Simulation summary

YCoGe2 (Cmcm), r2SCAN structure, axes c < a < b; r2SCAN; Sharvin conductance per unit area through the (001) plane 0.700 ×10¹⁵ S/m²; Sharvin conductance per unit area through the (100) plane 0.598 ×10¹⁵ S/m²; Sharvin conductance per unit area through the (010) plane 0.305 ×10¹⁵ S/m²; Sharvin conductance per unit area through the (110) plane 0.587 ×10¹⁵ S/m²; Sharvin conductance per unit area through the (101) plane 0.659 ×10¹⁵ S/m²; Sharvin conductance per unit area through the (011) plane 0.685 ×10¹⁵ S/m²
Sc5Re2C7 (Cmmm), r2SCAN-relaxed structure, c < a < b; r2SCAN; Sharvin conductance per unit area through the (111) plane 0.291 ×10¹⁵ S/m²